Simulation summary

Task: estimate the ωB97M-V/SMD//B3LYP-D4 with no outer waters result for [TeF3(OH)] in aqueous solution (seesaw geometry, singlet state).
Answer: q_IAO(Te) 2.32 e, mean IAO partial charge on the F ligands -0.64 e, hydroxide ligand IAO charge -0.41 e and highest IAO charge on any H atom 0.427 e